DFT results

We ran DFT (PBEsol) on Ni6Ge2P in P-62m (+1% biaxial strain in the (0001) plane) and found that its strain normal to the (0001) plane is -1.697 %.
We ran DFT (PBE) on CdZnSn2O6 in R3 (-1.6% biaxial strain in the (0001) plane) and found that its strain normal to the (0001) plane is 1.512 %.